1. CH3OH* to CH3* + OH* conversion on an acac-precovered Mo(321) surface (1.8 acac per nm²), 1.67 nm² cell, acac: acetylacetonate: rev-vdW-DF2 (remark: this method missed its lab check on clean surfaces' barriers; the layer has a lower arrangement that the search missed; the program warned about an electronic state; any barrier to entering the layer is left out) TS energy vs. gas-phase reactant -0.24 eV
2. C2H6(a) → 2 CH3(a) over Rh(100): RPBE//rev-vdW-DF2 TS energy vs. gas-phase reactant 2.24 eV
3. HCOOH* decomposition to COOH* + H* over Ir(111) in the presence of coadsorbed ethylcyclopentadienyl (EtCp) at 1.9 nm⁻², surface cell area 1.61 nm²: optB88-vdW//rev-vdW-DF2 (remark: the same calculation in rev-vdW-DF2 missed its lab check on clean surfaces' barriers; any barrier to entering the layer is left out) TS energy vs. gas-phase reactant -0.10 eV
4. elementary step NH3(ad) → NH2(ad) + H(ad) on acac-modified Ru(10-15) (ligand density 1.8 nm⁻²), 1.69 nm² cell, acac: acetylacetonate: optB88-vdW//rev-vdW-DF2 (remark: the same calculation in rev-vdW-DF2 missed its lab check on clean surfaces' barriers; any barrier to entering the layer is left out) TS energy vs. gas-phase reactant -0.38 eV